First-principles data

[LAK on r²SCAN geometries] amorphous InGaZnO4 (cooled at 270 K/ps), O atom (bonded to 3 In and 1 Ga; 2.78 Å from the defect) at interstitial H (charge -1; as H on metal; nearest metals Zn at 1.7 Å, In at 1.9 Å, Zn at 2.6 Å, Ga at 2.8 Å and Ga at 3.0 Å) (remark: such values missed their lab check; a learned potential made the glass; usually not the lowest form at this charge): quadrupole coupling C_Q of ¹⁷O = -2.71 MHz